{"compound": "zinc-blende GaAs", "space_group": "F-43m", "system": "interstitial Ti, charge +2, spin 1, about C3v symmetry, nucleus: As with 4 Ga at 2.48 to 2.52 Å and 1 Ti at 2.87 Å, 2.87 Å from the atom with the most spin, mean of 3 alike", "method": "DD-PBE0 on HSE06 geometries", "⁷⁵As NQCC [MHz]": -25.9, "∫(ρ↑ − ρ↓) dV over the atom's Voronoi cell [electrons]": 0.062}